Computed values

crystal	space group	functional	result
USnTe	P4/nmm	r2SCAN+rVV10	d$_{NN}$(Sn–Sn) 3.02 Å; d$_{NN}$(U–Te) 3.15 Å
CuCrF6	R-3	r2SCAN+U	d$_{NN}$(Cr–F) 1.88 Å; d$_{NN}$(Cu–F) 1.91 Å
BiS$_{2}$	C2/m	r2SCAN+rVV10	d$_{NN}$(S–S) 2.12 Å; d$_{NN}$(Bi–S) 2.61 Å
perovskite SnBaO$_{3}$	-	DFT-r2SCAN	d$_{NN}$(Sn–O) 2.07 Å; d$_{NN}$(Ba–O) 2.92 Å
ThGeTe	I4/mmm	r2SCAN+rVV10	d$_{NN}$(Ge–Ge) 2.98 Å; d$_{NN}$(Th–Ge) 3.08 Å; d$_{NN}$(Th–Te) 3.22 Å
Pr(OH)3	P63/m	DFT-r2SCAN	d$_{NN}$(O–H) 0.96 Å; d$_{NN}$(Pr–O) 2.53 Å
Cu$_{8}$Fe$_{2}$O$_{21}$P$_{4}$	C2	r2SCAN+U	d$_{NN}$(P–O) 1.52 Å; d$_{NN}$(Cu–O) 1.90 Å; d$_{NN}$(Fe–O) 1.97 Å
Zn$_{7}$Ba$_{2}$F$_{18}$	P$\bar{1}$	DFT-r2SCAN	d$_{NN}$(Zn–F) 1.94 Å; d$_{NN}$(Ba–F) 2.74 Å